Calculated properties

crystal  space group  case  method  remark  result
Ti5Nb  No. 189  -  r²SCAN  -  volume 17.2 Å³/atom
Mn3Se2S  No. 63  transition: Néel  r2SCAN fit to orders, Monte Carlo  -  Néel temperature by the fit to orders 526 K
Na2(OH)I  No. 12  -  GGA-PBE  -  density 2.34 g/cm³; cohesive energy 3.06 eV/atom
WMn  No. 221  -  GGA-PBE  -  energy of formation 0.14 eV/atom
LuHfO2N  No. 156  -  HSE  -  theoretical band gap 3.84 eV
BaGe3  No. 194  -  r²SCAN  -  energy of formation -0.39 eV/atom
LuAgSe2  P-421m  -  r2SCAN+D4  -  theoretical band gap 1.42 eV
Ta3VC4  No. 221  -  r²SCAN  -  largest atomic moment 1.30 μB; magnetisation 0.00 T; size of the spin polarisation at Fermi level 0.0 %; lead of parallel spins over the best other order -172 meV per magnetic atom
BiScO2Cl2  No. 99  -  HSE  -  theoretical least direct gap 4.50 eV
GaSbTe3  No. 160  -  PBE+D3  -  net moment 0.00 μB/atom
TiCoPdAl  No. 216  -  r2SCAN+rVV10  -  energy of formation -0.65 eV/atom
NbRu3B  Pm-3m  -  r²SCAN  -  volume 13.3 Å³/atom
MoO2Cl2  Pnma  -  GGA-PBE  -  volume 24.4 Å³/atom
SmYN2  R-3m  -  r2SCAN+rVV10  4f moments left out  net moment 0.00 μB/atom
CsKCaSi4  No. 11  -  r²SCAN  -  density 2.57 g/cm³; energy above competing phases 29 meV/atom; cohesive energy 3.43 eV/atom
HgAu2S2  No. 76  -  r2SCAN+rVV10  -  density 9.47 g/cm³; cohesive energy 2.99 eV/atom